Computed values

BaPtGe₃ [I4mm, no. 107], (100) slab, slab thickness = 6.8 Å; HSE06 (remark: doubtful: it includes the strain energy of another functional's geometry); E_surf 0.8 J/m²
VNiGe [P21/m], (110) surface, 11.3 Å film; HSE06 (remark: doubtful: it includes the strain energy of another functional's geometry); E_surf 2.3 J/m²
Rb₂Te₅ [C2/m, no. 12], (110) slab, slab thickness = 13.5 Å; MACE-MPA-0 (machine-learned potential); E_surf 0.1 J/m²
IrIn [C2/m, no. 12], (100) slab, slab thickness = 12.0 Å; PET-MAD-S 1.6 (machine-learned potential) (remark: doubtful: the cells may differ in a second way, such as a distortion that only some of them made, so their differences needn't come from the stated change); E_surf 1.5 J/m²
CsYCdBr6 [P312], (11-20) surface, 14.3 Å film; SOGGA (remark: doubtful: it includes the strain energy of another functional's geometry); E_surf 0.2 J/m²
NbMnRuIr [F4̄3m, no. 216], (110) slab, slab thickness = 4.4 Å; HSE06 (remark: doubtful: it includes the strain energy of another functional's geometry); E_surf 2.5 J/m²
GaVO4 [Cmcm], (110) surface, 9.2 Å film; SOGGA (remark: doubtful: it includes the strain energy of another functional's geometry); E_surf 2.1 J/m²
W8Mo [I4/mmm], (110) surface, 20.0 Å film; PET-OMat-S (machine-learned potential); E_surf 3.2 J/m²